We ran r2SCAN+U shifted to the HSE06 gap on FeCmO$_3$ (Pnma) and found that its refractive index at long wavelengths is 2.29, its electronic permittivity is 5.26, its refractive index at 589 nm is 2.39, its birefringence at long wavelengths is 0.029, its birefringence at 589 nm is 0.035 and its Abbe number is 18.